DFT results

formula, system, functional, remark, average absolute nuclear quadrupole coupling constant C_Q of ¹⁷O across all sites [MHz], average absolute ¹⁷O NQCC (C_Q) across the 54 sites bonded to 3 metal cations [MHz], average absolute ¹⁷O NQCC (C_Q) across the 42 sites bonded to 4 metal cations [MHz]
a-InGaZnO₄ (cooling rate 3 K/ps), "96 O atoms, defect-free quenched configuration #2", r2SCAN with semicore states, such values missed their lab check; a learned potential made the glass, 3.85, 4.76, 2.67